- wakefieldite (YVO<sub>4</sub>): TPSS (remark: doubtful: it includes the strain energy of another functional's geometry) E<sub>form</sub> -3.03 eV atom⁻¹
- GaBPSb in P3m1: MACE-MPA-0+D3(BJ) (machine-learned potential) E<sub>form</sub> 0.00 eV atom⁻¹
- Mg<sub>3</sub>Sb<sub>2</sub> in P-3m1: r2SCAN meta-GGA E<sub>form</sub> -0.48 eV atom⁻¹; vs experiment: formation enthalpy = -71.7 kcal/mol (298 K)
- RhNiAl2 in P4/mmm: DFT-LDA E<sub>form</sub> -0.88 eV atom⁻¹
- Ga<sub>2</sub>AlP<sub>3</sub> in P3m1: DFT (PBEsol) E<sub>form</sub> -0.46 eV atom⁻¹
- TiInN<sub>2</sub> in P4/mmm, 1/1 SL: DFT (PBEsol) E<sub>form</sub> -0.55 eV atom⁻¹
- TiTaW<sub>2</sub> in P4mm: DFT (PBE) E<sub>form</sub> -0.01 eV atom⁻¹
- L12 YIn<sub>3</sub>: PET-OMAD-S (machine-learned potential) E<sub>form</sub> -0.49 eV atom⁻¹
- MgGeP<sub>2</sub> in I-42d: PET-OMAD-S (machine-learned potential) E<sub>form</sub> -0.29 eV atom⁻¹
- NbSiC in P4/nmm: SevenNet-0 (machine-learned potential) E<sub>form</sub> -0.24 eV atom⁻¹
- MoTi2N3 in I4/mmm: DFT (PBE) (remark: doubtful: it includes the strain energy of another functional's geometry) E<sub>form</sub> -1.23 eV atom⁻¹
- HfWCN in P3m1: DFT (PBEsol) E<sub>form</sub> -0.70 eV atom⁻¹